ordered Hf0.5Ti1.5Pd in P4mm by r2SCAN meta-GGA -> density of states within about 0.4 eV of the Fermi level 0.693 states/eV per atom
Sc2Co3Pt in R-3m by MACE-MPA-0 (machine-learned potential) -> bulk modulus 157 GPa
RhAu8 in I4/mmm by MACE-MPA-0 (machine-learned potential) -> shear modulus (Hill average) 27.56 GPa, Young's modulus (Hill average) 77.66 GPa, elastic constant C11 183.8 GPa, elastic constant C12 111.5 GPa, elastic constant C13 131.2 GPa, elastic constant C33 166.3 GPa
YScNi2Zn in Imm2 by GGA-PBEsol -> bulk modulus 107 GPa
Pd13Tl9 in P-3m1, neutral Pd vacancy (site 1 of 4), 44-atom cell, Tl-rich by r2SCAN+SOC (remark: doubtful: it includes the strain energy of another functional's geometry) -> formation energy 0.6 eV
Sr2SO5 in C2 by r2SCAN meta-GGA -> hole mass (harmonic mean over directions) 1.662 m_e, shear modulus (Hill average) 15.77 GPa, Young's modulus (Hill average) 43.57 GPa, Poisson's ratio (Hill average) 0.382, longitudinal speed of sound in a polycrystal 4.628 km/s, transverse speed of sound in a polycrystal 2.024 km/s
HfMn6Sn6 in P6/mmm, (10-11) surface plane, thickness t = 4.1 Å by AM05 -> work function 4.3 eV
CrCoPt2 in I4/mmm, (100) surface plane, thickness t = 3.7 Å by DFT-LDA (remark: not the ground state; doubtful: it includes the strain energy of another functional's geometry) -> surface energy 3.1 J/m²
TiRh6Al5 in Cmmm, (010) surface plane, thickness t = 12.6 Å by r2SCAN meta-GGA -> surface energy 1.8 J/m²
Zr6IrSb2 in P-62m by HSE06 hybrid DFT -> bulk modulus 129 GPa
Sc2ZrN2 in R-3m, (11-20) surface plane, thickness t = 11.2 Å by r2SCAN meta-GGA -> work function 3.1 eV
WMoS3Se in Pmc2_1, Br incorporated on the S sublattice (BrS) (site 3 of 3), substitution level 1/12 by HSE06+D3(BJ) (remark: doubtful: it includes the strain energy of another functional's geometry) -> substitution energy 1.9 eV
Mg2Pd3Sn2 in R3m, neutral Sn vacancy (VSn) (11-fold site), pure-element reservoirs, 28-atom supercell by GGA-PBEsol -> formation energy 2.2 eV
Co3Ga in I4/mmm, (100) surface, 7.2 Å film by r2SCAN+rVV10 -> work function 4.4 eV
MnFe6Ga6 in Immm by r2SCAN+rVV10 -> density of states within about 0.4 eV of the Fermi level 0.409 states/eV per atom, spin polarisation near the Fermi level -14.38 %, largest spin moment on one atom 3.944 μB
Sc5ZrAu4 in P4/mmm by GGA-PBEsol -> density of states within about 0.4 eV of the Fermi level 0.950 states/eV per atom
RhCo3Pt in R3m, (11-20) surface, 3.9 Å film by r2SCAN meta-GGA -> magnetic moment 1.5 μB per atom
FeSi-type PdAl, (110) surface plane, thickness t = 13.7 Å by DFT-LDA -> density of states within about 0.2 eV of the Fermi level 0.369 states/eV per atom
MnPt2Cu6 in C2/m, (100) surface plane, thickness t = 10.5 Å by DFT-LDA (remark: not the ground state) -> density of states within about 0.2 eV of the Fermi level 0.450 states/eV per atom, spin polarisation near the Fermi level -7.55 %, largest spin moment on one atom 3.463 μB
ZrTi2VN4 in F222, neutral antisite vanadium on the Ti sublattice (site 2 of 2), simulation box of 32 atoms by GGA-PBEsol (remark: doubtful) -> density of states within about 0.4 eV of the Fermi level 0.516 states/eV per atom, spin polarisation near the Fermi level 2.00 %, net spin moment of the cell 0.936 μB, largest spin moment on one atom 1.060 μB
RaPo3 in P4/mbm, (100) surface plane, thickness t = 16.5 Å by r2SCAN meta-GGA -> surface energy 0.3 J/m²
YPd2Ga in Pnma by r2SCAN meta-GGA -> formation energy -0.9 eV per atom
Cs2MoCl4Br2 in I4/mmm by vdW-DF-cx -> largest spin moment on one atom 1.598 μB
Sr3AsSb in Pmmn, Te incorporated on the As sublattice (TeAs), substitution level 1/6 by GGA-PBEsol (remark: doubtful: the moment doesn't fit the electron count, so bands are partly filled on this k-mesh) -> calculated widest gap near the Fermi level 0.824 eV, calculated gap between filled and empty levels 0.000 eV